First-principles data

Q: What does LC-ωPBE-D3(BJ)/SMD//B3LYP-D4 give for the aqueous-phase attack of the H2F3⁻ ion that cleaves the Si–N bond of Si(NH2)2(OH)-N(SiH3)2 (a cluster representing silicon nitride) (associative alternative to the lowest reaction path identified, at 1 M etchant with 3 more explicit waters) (remark: this method missed its lab check; the vibrations don't confirm a saddle; ωB97M-V's Si-N barriers are far below those from measured etch rates)?
A: The Gibbs free energy barrier at 25 °C (largest rise from the reactants or any preceding minimum) is 78.8 kJ mol⁻¹.

Q: What does ωB97M-V/C-PCM//B3LYP-D4 give for the aqueous cleavage of the Si-Sb bond of Si(OH)3-SbH2 (a cluster model of antimony-doped silicon) by HF (3 further explicit waters, etchant at 1 mol/L, associative path) (remark: this method missed its lab check)?
A: The Gibbs free energy barrier at 25 °C (largest rise from the reactants or any preceding minimum) is 65.6 kJ mol⁻¹ and the base-10 logarithm of the per-bond Eyring rate in s⁻¹ at 25 °C and an etchant concentration of 1 mol L⁻¹ is 1.3.

Task: estimate the r2SCAN-D4/SMD//B3LYP-D4 result for the HF-assisted oxidation by H2O2 in water of the Ge-Si bond in a GeH3-SiH3 cluster representing SiGe (nonconcerted oxidation, 3 additional explicit H₂O, 1 M preformed etchant complex) (remark: this method missed its lab check; ωB97M-V's barriers for Ge and SiGe are far above those from measured etch rates).
Answer: Gibbs free energy barrier at 25 °C (largest rise from the reactants or any preceding minimum) 94.8 kJ mol⁻¹ and log10(k_Eyring/s⁻¹) per bond at 25 °C with 1 mol/L pre-associated etchant -3.8

Task: estimate the ωB97M-V/C-PCM//B3LYP-D4 result for the aqueous cleavage of the Si-Si bond of SiH(OSiH3)(SiH3)-SiH3 (a cluster model of silicon's native oxide) by HF2⁻ with NH4⁺ (extra explicit H2O: 3, etchant: 1 mol/L, preassociated, mechanism: associative) (remark: this method missed its lab check; B3LYP-D4 and ωB97M-V disagree, so the saddle may be misplaced).
Answer: Gibbs free energy barrier at 25 °C (largest rise from the reactants or any preceding minimum) 87.9 kJ mol⁻¹ and log10(k_Eyring/s⁻¹) per bond at 25 °C with 1 mol/L pre-associated etchant -2.6

Q: What does LC-ωPBE-D3(BJ)/SMD//B3LYP-D4 give for the SiH(SiH3)(OH)-H + CH3COOOH reaction (Si-H oxidation in water, cluster model of Si) (microsolvated by 3 additional H2O, c(etchant) = 1 mol/L, oxidation in multiple steps) (remark: this method missed its lab check)?
A: The Gibbs free energy barrier at 25 °C (largest rise from the reactants or any preceding minimum) is 114.3 kJ mol⁻¹ and the base-10 logarithm of the per-bond Eyring rate in s⁻¹ at 25 °C and an etchant concentration of 1 mol L⁻¹ is -7.2.

Task: estimate the LC-ωPBE-D3(BJ)/SMD//B3LYP-D4 result for the aqueous oxidation of the Si-As bond of SiF3-AsH2 (a cluster model of arsenic-doped silicon) by HO2⁻ (microsolvated by 3 additional H2O, c(etchant) = 1 mol/L, oxidation in multiple steps) (remark: this method missed its lab check).
Answer: Gibbs free energy barrier at 25 °C (largest rise from the reactants or any preceding minimum) 65.8 kJ mol⁻¹ and base-10 logarithm of the per-bond Eyring rate in s⁻¹ at 25 °C and an etchant concentration of 1 mol L⁻¹ 1.3

Q: What does r2SCAN-D4/SMD//B3LYP-D4 give for aqueous Hf-O scission with H2PO4⁻ as the etching species (Hf(OH)3-OHf(OH)3 cluster for HfO2) (microsolvated by 3 extra waters, 1 mol/L etchant, metal binds the entering ligand first) (remark: this method missed its lab check; the metal has fewer neighbors than in many solids, so may react far more easily than its film; the metal may hold too few waters; ωB97M-V's barriers on metals are below measured ones; forms with a further bridge, which can be much lower, were left out)?
A: The Gibbs free energy barrier at 25 °C (largest rise from the reactants or any preceding minimum) is 39.1 kJ mol⁻¹ and the base-10 logarithm of the per-bond Eyring rate in s⁻¹ at 25 °C and an etchant concentration of 1 mol L⁻¹ is 5.9.

Task: estimate the r2SCAN-D4/SMD//B3LYP-D4 result for the aqueous cleavage of the Si-O bond of SiF3-OGe(OH)3 (a cluster model of SiGe's oxide) by H3PO4 (3 further explicit waters, etchant at 1 mol/L, associative path) (remark: this method missed its lab check).
Answer: Gibbs free energy barrier at 25 °C (largest rise from the reactants or any preceding minimum) 38.7 kJ mol⁻¹ and base-10 logarithm of the per-bond Eyring rate in s⁻¹ at 25 °C and an etchant concentration of 1 mol L⁻¹ 6.0